Calculated properties

y-yttrium disilicate, applied [001]–[010] shear of +6.75% | hybrid DFT (HSE06) | computed band gap E_g 7.01 eV
Sc2Pd2Pb [P4/mbm, #127], -1.5% (110) biaxial strain | hybrid DFT (HSE06) | computed band gap E_g 0.00 eV
K4NiP2 [R-3m, #166], using the K4PtP2 cell parameters | DFT (r2SCAN) | computed band gap E_g 0.72 eV
BiSbO2Se [Cmmm, #65], -0.75% (001) biaxial strain | DFT (PBEsol) | computed band gap E_g 0.00 eV
SrAl2ZrO6 [P4/mmm, #123] | AM05 | computed band gap E_g 1.73 eV
ordered Mg0.5Cd0.5S [Amm2, #38] | DSH | computed band gap E_g 3.60 eV
lead carbonate [Pmmn, #59], at p = 4 GPa | TASK | computed band gap E_g 4.66 eV [expt.: PbCO3 (Pnma) at ambient pressure: band gap 4.4 eV]
CuCoSnSe4 [Imma, #74], +2% (001) biaxial strain | HSEsol | computed band gap E_g 0.78 eV
Zr4AuCu [I422, #97] | LDA (VWN) | computed band gap E_g 0.00 eV
ordered Ga0.875Al0.125Te0.25Se0.75 [P3m1, #156], uniaxial strain ε = +1% along [1-100] | GLLB-SC | computed band gap E_g 1.37 eV
ordered PdSe0.5S1.5 [P21, #4], -2.4% (001) biaxial strain | OFR2 | computed band gap E_g 0.41 eV
ZrSi3S8 [P-3m1] | HSE06+D3(BJ) | computed band gap E_g 1.10 eV